Computed values

HSE06 run on Co₂SiO₄ (cobalt orthosilicate) in #74 finished: net magnetization = 0.00 μ_B/atom
r2SCAN run on K2P in R-3m finished: net magnetization = 0.00 μ_B/atom